{"compound": "gaseous LuS", "system": "name: lutetium monosulfide", "method": "ωB97X-D3(BJ)", "Lu-S distance [Å]": 2.237}
{"compound": "gaseous LuS⁻", "system": "singlet, anion of: lutetium monosulfide", "method": "ωB97X-D3(BJ)", "Lu-S distance [Å]": 2.312}